Computed values

V8MoTc2 [C2/m], (51-1) surface; DFT-r2SCAN; surface energy 2.93 J/m2
CdCu4Pd15 [No. 123], (115) facet; DFT-r2SCAN; surface energy 1.46 J/m2
Sr3In2O5F2 [I4/mmm], (103) surface; DFT-r2SCAN (remark: perhaps lowered by a distortion); surface energy 0.82 J/m2
SeI3 [No. 12], (201) facet; r2SCAN+rVV10; surface energy 0.12 J/m2
Sr3BO3P [No. 194], (10-12) facet; DFT-r2SCAN (remark: may be polar); surface energy 1.35 J/m2
Fe5SiB2 [No. 140], (102) facet; DFT-r2SCAN; surface energy 2.35 J/m2
Pd2GdBaP2 [No. 194], (0001) facet; DFT-r2SCAN; surface energy 0.97 J/m2
SnZnCu2Se2S2 [No. 42], (100) facet; DFT-r2SCAN; surface energy 0.44 J/m2
C2H7B7P2ICl [No. 14], (110) facet; DFT-r2SCAN; surface energy 0.03 J/m2
hexagonal magnesium diboride, (10-11) facet; DFT-r2SCAN; surface energy 1.89 J/m2
wurtzite mercury sulfide, (10-10) facet; r2SCAN+rVV10; surface energy 0.33 J/m2
ordered Ba1.5Sr0.5SnO3 [No. 164], (02-21) facet; DFT-r2SCAN (remark: perhaps lowered by a distortion); surface energy 0.68 J/m2
ordered Ga0.2Al0.8Sb [No. 44], (010) facet; DFT-r2SCAN; surface energy 0.60 J/m2
α-Sn3Co, (100) facet; r2SCAN+rVV10; surface energy 0.70 J/m2
cubic perovskite SrNbO3 [Pm-3m], (310) surface; DFT-r2SCAN; surface energy 1.33 J/m2
CrS [P63/mmc], (21-30) surface; DFT-r2SCAN; surface energy 0.70 J/m2
TaCuAg2Te4 [No. 111], (100) facet; r2SCAN+rVV10; surface energy 0.44 J/m2
BaSrCu2O4 [P4/mmm], (101) surface; DFT-r2SCAN; surface energy 0.92 J/m2
Os2Si3 (osmium sesquisilicide) [No. 116], (102) facet; DFT-r2SCAN (remark: may be polar); surface energy 2.04 J/m2
ordered CdGeAs1.5P0.5 [No. 5], (310) facet; DFT-r2SCAN; surface energy 0.66 J/m2
α-Si3N4 [P31c], (21-30) surface; DFT-r2SCAN (remark: may be polar); surface energy 2.97 J/m2; vs lab value: Si3N4 (phase not stated): mean surface energy 1.8 J/m² (clean powder surface)
Au2I3Br [P-1], (100) surface; r2SCAN+rVV10; surface energy 0.16 J/m2
Al2NbTi3 [No. 164], (11-21) facet; DFT-PBEsol; surface energy 2.42 J/m2
IrGe [No. 62], (011) facet; DFT-r2SCAN; surface energy 1.43 J/m2
V5Ti [No. 12], (31-2) facet; DFT-PBEsol; surface energy 2.68 J/m2
BeHf2Si [No. 11], (11-2) facet; DFT-r2SCAN; surface energy 2.16 J/m2
L12 Fe3Ni [Pm-3m], (110) surface; DFT-r2SCAN; surface energy 2.38 J/m2
L12 Fe3Ge, (110) facet; DFT-r2SCAN; surface energy 2.06 J/m2
orthorhombic SnAg3, (001) facet; DFT-r2SCAN; surface energy 0.68 J/m2
Zr2SnC MAX phase [P63/mmc], (20-21) surface; DFT-r2SCAN; surface energy 1.71 J/m2
Bi2HgCa3 [No. 164], (01-12) facet; DFT-r2SCAN; surface energy 0.48 J/m2
CuHfGeAs [No. 129], (102) facet; DFT-r2SCAN; surface energy 1.23 J/m2